ordered In0.4Al0.6Sb in Cmc21; r2SCAN+rVV10; bulk modulus 53 GPa
ScCoSn in P-62m; DFT-r2SCAN; bulk modulus 108 GPa
CdTa2C in P63/mmc; DFT-r2SCAN; bulk modulus 181 GPa
HfTaP2 in P63/mmc; DFT-r2SCAN; bulk modulus 171 GPa
BiZn4Sb7O16 in Pm; r2SCAN+rVV10; bulk modulus 59 GPa
Tb4Ga2O9 in P21/c; DFT-r2SCAN; bulk modulus 130 GPa
monoclinic Al2SrO4; DFT-r2SCAN; bulk modulus 87 GPa
Ti15ScMg3N20 in R3m; DFT-r2SCAN; bulk modulus 264 GPa
MgHgSn2As4 in I-4; r2SCAN+rVV10; bulk modulus 56 GPa
Al4ZnON4 in P63mc; DFT-r2SCAN; bulk modulus 199 GPa
Ni2Ge3O8 in R-3m; r2SCAN+U; bulk modulus 132 GPa
Hf3ON3 in Pm-3m; DFT-r2SCAN; bulk modulus 249 GPa